{"compound": "Pt3Se4Te2", "space_group": "P3m1", "system": "under 1 GPa pressure", "method": "HSE06+D3(BJ)", "calculated VBM–CBM gap [eV]": 0.00}
{"compound": "ordered Mg0.4Cd0.4Hg0.2Te", "space_group": "R3m", "system": "-1.2% biaxial strain parallel to (0001)", "method": "r2SCAN+SOC", "calculated VBM–CBM gap [eV]": 0.70}
{"compound": "MgTiRhTl", "space_group": "F-43m", "method": "WC", "calculated VBM–CBM gap [eV]": 0.50}
{"compound": "c-BN", "experiment": "band gap = 6.4 eV (zincblende, 300 K, indirect)", "method": "PBEsol0", "calculated VBM–CBM gap [eV]": 6.45}
{"compound": "Au4Zn2Al", "space_group": "I4/mmm", "method": "revTPSS", "calculated VBM–CBM gap [eV]": 0.00}
{"compound": "Sc4In3N7", "space_group": "R3m", "system": "-1.5% uniaxial strain along [0001]", "method": "HSE", "calculated VBM–CBM gap [eV]": 1.93}
{"compound": "GaBNP", "space_group": "Pmc21", "method": "HSEsol", "calculated VBM–CBM gap [eV]": 1.30}
{"compound": "RbBe2F5", "space_group": "C2", "system": "+4.5% [010]/[100] shear strain", "method": "HSE", "calculated VBM–CBM gap [eV]": 9.60}
{"compound": "Cs2LiSb", "space_group": "F-43m", "method": "evGW0@r2SCAN", "calculated VBM–CBM gap [eV]": 1.83}
{"compound": "In2Al2PAs3", "space_group": "P3m1", "system": "+2.4% biaxial strain in the (10-10) plane", "method": "TASK", "calculated VBM–CBM gap [eV]": 1.52}
{"compound": "Ba2AuO2I", "space_group": "R-3m", "method": "HSE", "calculated VBM–CBM gap [eV]": 3.47}
{"compound": "Ir2PtNi", "space_group": "I-4m2", "system": "+0.75% biaxial strain parallel to (001)", "method": "HSE", "calculated VBM–CBM gap [eV]": 0.00}
{"compound": "CuBiOTe", "space_group": "P4/nmm", "system": "+1.5% strain applied along the [100] axis", "experiment": "unstrained CuBiOTe (P4/nmm): band gap = 0.4 eV (approximate value)", "method": "HSEsol+SOC", "calculated VBM–CBM gap [eV]": 0.16}
{"compound": "In3TiAl2Sb6", "space_group": "Pmm2", "method": "HISS", "remark": "doubtful", "calculated VBM–CBM gap [eV]": 1.14}
{"compound": "TiIrRhSn", "space_group": "I-4m2", "method": "HSE", "calculated VBM–CBM gap [eV]": 0.00}
{"compound": "ordered Cd0.5Mg0.5Se0.25Te0.75", "space_group": "Pmm2", "method": "TASK", "calculated VBM–CBM gap [eV]": 2.70}
{"compound": "Na2ThP2", "space_group": "P-3m1", "system": "uniaxial [0001] strain of +4.5%, laterally clamped", "method": "HSE", "calculated VBM–CBM gap [eV]": 1.93}
{"compound": "Sc2O2S", "space_group": "P-3m1", "system": "at the lattice parameters of Sc2O2Se", "method": "WC", "calculated VBM–CBM gap [eV]": 1.68}
{"compound": "CeSnO4", "space_group": "P4/nmm", "system": "2 + 2 superlattice", "method": "HISS", "calculated VBM–CBM gap [eV]": 3.10}
{"compound": "CaHSCl", "space_group": "P63mc", "method": "HSE", "calculated VBM–CBM gap [eV]": 5.29}
{"compound": "δ-AuSn", "space_group": "P63/mmc", "system": "uniaxial [1-100] strain of +3%, laterally clamped", "experiment": "unstrained AuSn (B8_1, P63/mmc): band gap = 0 eV (a metal, no gap)", "method": "HISS", "calculated VBM–CBM gap [eV]": 0.00}
{"compound": "BiTeF", "space_group": "P3m1", "system": "-0.8% strain applied along the [11-20] axis", "method": "r2SCAN0", "calculated VBM–CBM gap [eV]": 2.54}
{"compound": "ordered In0.25Ga0.75P", "space_group": "R3m", "method": "HSEsol+SOC", "calculated VBM–CBM gap [eV]": 1.78}
{"compound": "Cd6SSe5", "space_group": "P3m1", "method": "HSE", "calculated VBM–CBM gap [eV]": 1.58}